Compound	Symmetry	System	Functional	Remark	ΔE_sub [eV]
Bi3Te2S	P-3m1	Al substituting for Bi (next to 3 S), 1 in 18	r²SCAN+D3(BJ)	-	-0.82
MoSi2-type Ti2Pd	I4/mmm	Y substituting for Ti, 1 in 18	PET-OMAD-S (machine-learned potential)	-	0.95
CaSnS2	P4/nmm	Pb atom occupying a Sn lattice site, 1 of 8 replaced	hybrid DFT (HSE06)	-	-0.43
HfZrCS	P-6m2	Ge atom occupying a C lattice site, 1 of 8 replaced	hybrid DFT (HSE06)	-	2.80
PtCu3	I4/mmm	Pd atom occupying a Cu lattice site (site 2 of 2), 1 of 24 replaced	DFT (r2SCAN)	-	0.17
Sc2Zr3N4	P-3m1	Ti atom occupying a Sc lattice site, 1 of 8 replaced	MACE-MPA-0 (machine-learned potential)	-	0.67
bcc Au	-	substitutional Y, 1 of 32 replaced	DFT-LDA	doubtful: it includes the strain energy of another functional's geometry	-2.63
A15 Nb3Si	-	As atom occupying a Si lattice site, 1 of 8 replaced	DFT (PBEsol)	-	-0.02
D019 Mn3Ga	P63/mmc	Zr atom occupying a Mn lattice site, 1 of 18 replaced	PET-OMat-S (machine-learned potential)	not the ground state	0.08
Ti3ZnCN	P-3m1	Se atom occupying a C lattice site, 1 of 8 replaced	SevenNet-0 (machine-learned potential)	-	1.48
Pd5ZnSe	P4/mmm	Cl atom occupying a Se lattice site, 1 of 4 replaced	MS0	doubtful: it includes the strain energy of another functional's geometry	2.28
SrPdZnGe2	I-4m2	In atom occupying a Pd lattice site, 1 of 5 replaced	DFT (PBEsol)	doubtful	1.15
Mg2Pt9Ag	P4/mmm	Zn substituting for Mg, 1 in 4	DFT (r2SCAN)	-	1.06
Y4AsSe3	Pm-3m	P atom occupying a Se lattice site, 1 of 12 replaced	hybrid DFT (HSE06)	doubtful	-0.32
TaNb2MoS8	P-6m2	Sb atom occupying a Ta lattice site, 1 of 4 replaced	rVV10	-	4.45
Zn2GeO4	I41/amd	Ga atom occupying a Ge lattice site, 1 of 4 replaced	DFT (r2SCAN)	-	1.19